When Ni3In in P63/mmc is calculated with DFT-r2SCAN, the shear modulus is 65 GPa and the Young's modulus is 173 GPa.
We ran DFT-r2SCAN on rhombohedral N$_2$Zr$_3$ in R-3c, no. 167 and found that its shear modulus is 122 GPa and its Young's modulus is 306 GPa.
When LaCdTl in P63/mmc is calculated with DFT-r2SCAN, the shear modulus is 33 GPa and the Young's modulus is 82 GPa.
We ran r²SCAN+rVV10 on rhombohedral AsBiSe$_2$Te in R3m, no. 160 and found that its shear modulus is 22 GPa and its Young's modulus is 55 GPa.
We ran r²SCAN+rVV10 on CuEr₃GeS₇ in P6₃ and found that its shear modulus is 36 GPa and its Young's modulus is 93 GPa.
We ran DFT-r2SCAN on monoclinic O$_7$Sc$_2$Sn$_2$ in P2$_1$/c, no. 14 and found that its shear modulus is 51 GPa and its Young's modulus is 135 GPa.
We ran DFT-r2SCAN on tetragonal Fe$_2$NdP$_2$ in I4/mmm, no. 139 and found that its shear modulus is 55 GPa and its Young's modulus is 139 GPa.
When orthorhombic MgPdSr in Pnma, no. 62 is calculated with DFT-r2SCAN, the shear modulus is 21 GPa and the Young's modulus is 55 GPa.
When monoclinic Al$_2$S$_6$Zn$_3$ in Cm, no. 8 is calculated with DFT-r2SCAN, the shear modulus is 30 GPa and the Young's modulus is 77 GPa.
When Sr9Sn3N2 in P-3m1 is calculated with DFT-r2SCAN, the shear modulus is 24 GPa and the Young's modulus is 59 GPa.
We ran DFT-r2SCAN on tetragonal CaNiSi$_3$ in I4mm, no. 107 and found that its shear modulus is 59 GPa and its Young's modulus is 149 GPa.
When cubic Cu$_2$Mn$_3$O$_8$Zn in P4$_3$32, no. 212 is calculated with r²SCAN+U, the shear modulus is 62 GPa and the Young's modulus is 165 GPa.